First-principles data

According to r2SCAN with HSE06 band edges, a F vacancy (VF) in SrZr<sub>6</sub>O<sub>2</sub>F<sub>22</sub> [P6<sub>3</sub>mc] (Wyckoff position 2a (0, 0, 0.31)) (remark: The perfect crystal gains by a distortion that a defect or a carrier set off in another calculation, so it is probably unstable at 0 K, and these numbers are for the undistorted form; Its formation energy is below zero at every Fermi level, so either the crystal takes up this defect in bulk, or a competing phase that would limit it isn't listed) has a no. of unpaired electrons for defect charge +1 of 0.00, a no. of unpaired electrons for defect charge 0 of 1 and a no. of unpaired electrons for defect charge -1 of 0.00.
According to r2SCAN with HSE06 band edges, a substitutional Cr impurity at the Mg site (CrMg) in Mg<sub>6</sub>SeS<sub>5</sub> [C2/m] (crystallographic site 4i, (x, y, z) = (0.26, 0, 0.75)) has a no. of unpaired electrons for defect charge +1 of 3, a no. of unpaired electrons for defect charge 0 of 4 and a no. of unpaired electrons for defect charge -1 of 5.
According to r2SCAN with HSE06 band edges, a P-on-Al antisite defect (PAl) in ordered AlAs<sub>0.5</sub>P<sub>0.5</sub> [P-4m2] has a no. of unpaired electrons for defect charge +2 of 0.00, a no. of unpaired electrons for defect charge +1 of 1 and a no. of unpaired electrons for defect charge 0 of 0.00.
According to r2SCAN with HSE06 band edges, a substitutional Nb impurity at the Zr site (NbZr) in Ca<sub>2</sub>ZrTiSi<sub>2</sub>O<sub>10</sub> [P-1] (remark: further charges may be stable) has a no. of unpaired electrons for defect charge +1 of 0.00 and a no. of unpaired electrons for defect charge 0 of 1.
According to r2SCAN with HSE06 band edges, Y on Sn's site in rutile SnO2 [P42/mnm] (remark: further charges may be stable) has a no. of unpaired electrons for defect charge 0 of 1 and a no. of unpaired electrons for defect charge -1 of 0.00.
According to r2SCAN with HSE06 band edges, F on O's site in Ca2BiVO6 [Cmc21] (site 8b at 0.15 0.5 0.75) (remark: further charges may be stable) has a no. of unpaired electrons for defect charge +1 of 0.00 and a no. of unpaired electrons for defect charge 0 of 1.
According to r2SCAN with HSE06 band edges, an Ag vacancy (Vac<sub>Ag</sub>) in ε-silver vanadium oxide (remark: further charges may be stable) has a no. of unpaired electrons for defect charge 0 of 1 and a no. of unpaired electrons for defect charge -1 of 0.00.
At the r2SCAN+rVV10 with HSE06 band edges level, a La-on-Cu antisite defect (LaCu) in La<sub>3</sub>Cu<sub>3</sub>Bi<sub>4</sub> [I-43d] (remark: further charges may be stable) shows a no. of unpaired electrons for defect charge +2 of 0.00 and a no. of unpaired electrons for defect charge +1 of 1.
According to r2SCAN with HSE06 band edges, Be on Al's site in Al2O3 [Pbcn] (remark: further charges may be stable) has a no. of unpaired electrons for defect charge +1 of 0.00, a no. of unpaired electrons for defect charge 0 of 1 and a no. of unpaired electrons for defect charge -1 of 0.00.
At the r2SCAN with HSE06 band edges level, a substitutional Mg impurity at the Y site (Mg<sub>Y</sub>) in yttrium orthovanadate [Cmcm] shows a no. of unpaired electrons for defect charge +1 of 0.00, a no. of unpaired electrons for defect charge 0 of 1 and a no. of unpaired electrons for defect charge -1 of 0.00.
According to r2SCAN+rVV10 with HSE06 band edges, P on S's site in KNdS2 [R-3m] (remark: further charges may be stable) has a no. of unpaired electrons for defect charge +3 of 0.00, a no. of unpaired electrons for defect charge 0 of 1 and a no. of unpaired electrons for defect charge -1 of 0.00.
At the r2SCAN with HSE06 band edges level, Mg on Al's site in zinc-blende AlP [F-43m] (remark: further charges may be stable) shows a no. of unpaired electrons for defect charge 0 of 1 and a no. of unpaired electrons for defect charge -1 of 0.00.